Formula	Case	Functional	Remark	Result
Si-C bond rupture in the Si(OH)3-CH2F model cluster by OH⁻(aq), representing a pristine or plasma-processed low-k film	microsolvated by 3 extra waters, 1 mol/L etchant, associative route	r²SCAN-D4/SMD//B3LYP-D4	this method missed its lab check	activation free energy at 25 °C (largest rise from the reactants or any earlier minimum) 106.4 kJ mol⁻¹; log10(k_Eyring/s⁻¹) per bond at 25 °C with 1 mol/L etchant -5.8
InCl2(H2O)–OIn(OH)2(H2O) + H2O (aqueous In–O cleavage, In2O3 cluster model)	microsolvated by 3 additional waters, hydrolysis in pure water	ωB97M-V/SMD//B3LYP-D4	this method missed its lab check; the metal has fewer neighbors than in many solids, so may react far more easily than its film; the metal may hold too few waters; ωB97M-V's barriers on metals are below measured ones; forms with a further bridge, which can be much lower, were left out	activation free energy at 25 °C (largest rise from the reactants or any earlier minimum) 37.8 kJ mol⁻¹; log10 of the Eyring rate constant per bond (s⁻¹) in pure water at 25 °C 6.2